Calculated properties

When the process YCl2(NiPr2)(g) + e⁻ → YCl(NiPr2)(g) + Cl⁺(g) + 2e⁻ is calculated with r²SCAN-D4//ωB97X-D3(BJ) (remark: not checked against measurements), the thermochemical threshold Eth(0 K) is 18.45 eV. When Mg_Zr–Y_Zr in monoclinic ZrO2 (P2_1/c) (charge -1, atom: O with 1 O at 1.49 Å, 1 Mg at 2.07 Å, 1 Zr at 2.23 Å and 1 Y at 2.86 Å, 2.1 Å from the defect) is calculated with r²SCAN, the ground-state partial charge on oxygen from Bader analysis is -0.76 e and the Bader charge difference Δq of O (defective minus pristine crystal) is 0.54 e. When Ti-alloyed polar Pca2₁ Hf0.5Zr0.5O2 with Ti on 12.5% of cation sites ((001) film at -2% biaxial strain, one quasi-random Hf14Zr14Ti4O64 cell, uniform polarization reversal through the tetragonal structure) is calculated with PBEsol (remark: the same calculation in r2SCAN+rVV10 missed its lab check; real films switch at far lower fields), the Ec (intrinsic, max. path slope, forward) is 16.1 MV/cm and the ideal coercive field from the steepest point of the switching energy profile, backward is 15.5 MV/cm. We ran RPBE on r²SCAN geometries on niobium diffusing by the vacancy mechanism in Mo2C (Pbcn) (on Mo's site, paired with a vacancy of Mo, axes a < c < b, rich limits set by the pure elements or spontaneous vacancies, ignoring other compounds) (remark: the same calculation in r2SCAN missed its lab check; diffusion in real samples may be far faster) and found that its activation energy of diffusion with equilibrium vacancies, Mo-rich is 5.01 eV and its activation energy of diffusion with equilibrium vacancies, C-rich is 4.74 eV. We ran TASK on r²SCAN+rVV10 geometries on (0001)-oriented wurtzite Al0.67Sc0.33N between shorted (110)-oriented molybdenum electrodes (8 cation planes thick, ordered alloy with zigzag chains of the rarer cation, bcc Mo strained to fit the film, abrupt single-domain model, with Ta in place of the metal of the electrode's first plane at its top interface, at the bottom electrode) (remark: the same calculation in r2SCAN+rVV10 missed its lab check; includes any change in the interface's bonding) and found that its change in electron Schottky barrier height on polarization reversal (P away from minus toward the electrode) is -0.44 eV. We ran HSE06 on As on Ga's site near the interface of Al2O3 on cation-terminated In0.5Ga0.5As(001) (0.6 Å into the In0.5Ga0.5As from interface 1, the upper cation-terminated (001) face of In0.5Ga0.5As against Al2O3, at a site bonded to 2 As + 2 O) (remark: one site in one model; a metastable level; not converged with the cell's size; this method missed its lab check; includes rebonding) and found that its ε_vert(+1→0) − E_VBM(In0.5Ga0.5As) is 1.06 eV, its reorganisation energy released in charge state 0 after vertical charge transition from +1 is 0.79 eV, its ε_vert(0→+1) − E_VBM(In0.5Ga0.5As) is -0.21 eV, its reorganisation energy released in charge state +1 after vertical charge transition from 0 is 0.48 eV and its mass-weighted structural difference between the equilibrium geometries in charge states +1 and 0 is 21.0 amu^½ Å. When the reaction Hf(N(CH3)2)(NH2)(Cp)* → Hf(NH2)(Cp)* + N(CH3)2* on Hf/N-terminated HfN(100) is calculated with harmonic transition-state theory on rev-vdW-DF2 (remark: this method missed its lab check on barriers), the log10 of the forward rate constant in s⁻¹ at 200 °C is 1.6, the log10 of the forward rate constant in s⁻¹ at 300 °C is 3.6, the log10 of the forward rate constant in s⁻¹ at 400 °C is 5.0 and the common logarithm of the rate constant of the back reaction in s⁻¹ per site, at 300 °C and unit coverages is 5.4. We ran G0W0@ωB97X-D3(BJ)//ωB97X-D3(BJ) on gaseous Rh(CO)3(NO) (name: tricarbonyl(nitrosyl)rhodium) (remark: not checked against measurements) and found that its binding energy of occupied level 7, counted from the highest, with levels of like energy grouped is 17.8 eV, its binding energy of occupied level 8, counted from the highest, with levels of like energy grouped is 19.3 eV, its binding energy of occupied level 9, counted from the highest, with levels of like energy grouped is 22.4 eV, its binding energy of occupied level 10, counted from the highest, with levels of like energy grouped is 35.3 eV and its binding energy of occupied level 11, counted from the highest, with levels of like energy grouped is 36.9 eV. We ran r²SCAN+rVV10 with HSE06 band edges on B on Mg's site in MgZnSe2 (P-4m2) (an ordered alloy) (remark: a charge may not be stable; the host's gap may be too narrow; this method missed its lab check) and found that its transition level (+/-) above Ev is 2.88 eV and its transition level (+/-) below Ec is 0.07 eV. We ran r²SCAN with semicore states on an In atom (bonded to 4 O at 2.04 to 2.17 Å) in amorphous In-Zn-O with In:Zn = 5:1 (defect-free, quenched sample 4) (remark: such values missed their lab check, which had only other elements; a learned potential made the glass) and found that its ¹¹⁵In quadrupolar coupling constant C_Q is -329 MHz. When B_Ga–N_i in wurtzite GaN (charge 0, Cs symmetry, local vibrational mode: the 3rd highest of 10) is calculated with r²SCAN, the Δω_harm (¹⁴N → ¹⁵N at the defect N) is -4.1 cm^-1, the ¹¹B→¹⁰B isotope shift of the harmonic frequency for the defect's B atom is 11.1 cm^-1 and the ν_harm(¹⁵N) − ν_harm(¹⁴N) for substitution of one N at a distance of 1.66 Å from the defect B is -5.7 cm^-1. We ran HSE06 on the point defect Bi_Si in β-Si3N4 (charge -2, spin 1/2, about Cs symmetry, nucleus: Bi with 4 N at 2.17 to 2.55 Å, part of the defect and with the most spin) (remark: the isotropic part lacks core polarization) and found that its isotropic ²⁰⁹Bi hyperfine coupling a is -1552 MHz and its anisotropic ²⁰⁹Bi hyperfine constant b (A∥ = a + 2b) is 682 MHz.